Computed values

Formula & Symmetry & System & Functional & Remark & Result \\
\hline
copper dialuminide & #140 & (N_i + V_Al) complex & RPBE & not checked against measurements & formation energy relative to that of N's most stable site (extreme Cu-rich limit, where a native defect costs no energy) 0.79 eV; formation energy relative to that of N's most stable site (extreme Al-rich limit, where a native defect costs no energy) 1.17 eV; formation energy relative to that of N's most stable site (chemical potentials midway between their two extremes) 0.98 eV \\
Al5Mo & #167 & (N_i + V_Al) complex, vacancy on the 12c Al site, in a hole beside the vacant site & PBEsol & not checked against measurements; probably only metastable against splitting into two defects & formation energy relative to that of N's most stable site (extreme Al-rich limit, where a native defect costs no energy) 1.64 eV; formation energy relative to that of N's most stable site (extreme Mo-rich limit, where a native defect costs no energy) 1.13 eV; formation energy relative to that of N's most stable site (chemical potentials midway between their two extremes) 1.38 eV \\